Formula, Symmetry, Method, Real relative permittivity (n² − k²) at 633 nm, Imaginary part of the dielectric function at 633 nm
LaCo2Zn5, "Immm, no. 71", r2SCAN, -10, 23
SeBr2Cl3F6, "C2/m, no. 12", r2SCAN+rVV10, -2.2, 2.9
Zr2CN, P4/mmm, r2SCAN, -1.8, 4.1
LaZrAu2Ga2, "P-6m2, no. 187", r2SCAN, 5.7, 17
CaPdAgSn, "F-43m, no. 216", r2SCAN, -2.9, 26
Sr3Au2, P4/mbm, r2SCAN, -10, 8.5
La3MgO, "Cmmm, no. 65", r2SCAN+rVV10, -9.4, 16
Zr3PtC, "Imma, no. 74", r2SCAN, 3.3, 16
L12 Pt3Zn, Pm-3m, r2SCAN, -5.5, 27
Ba2Pd6SiAs, "R-3m, no. 166", r2SCAN, 5.7, 15
Sr2Zn3GaGe4, "P-4m2, no. 115", r2SCAN, 8.4, 23
Sr3Cd8Ge4, "I4/mmm, no. 139", r2SCAN, 3.9, 18
Ag2BiGeTe4, I-42m, r2SCAN+rVV10, 7.6, 8.8
Mg2Cu3In3, P63/mcm, r2SCAN, -19, 27
YbFe2Si2, "I4/mmm, no. 139", r2SCAN, -1.6, 14
CaNiCuZn, "R3m, no. 160", r2SCAN, -7.9, 12